[LAK] ZrGeO₄ in R-3m, No. 166: theoretical band gap = 2.2 eV
[evGW0@r²SCAN] CdSe in I-43m, on the lattice of HgSe: theoretical band gap = 2.1 eV; vs experiment: unstrained CdSe (phase not stated): band gap 1.67 eV (300 K, direct; zincblende and wurtzite not distinguished)
[PBEsol+SOC] RuI3 in C2/m: theoretical band gap = 0.0 eV
[hybrid DFT (HSE06)] CsSbF₄ in C2, No. 5: theoretical band gap = 5.7 eV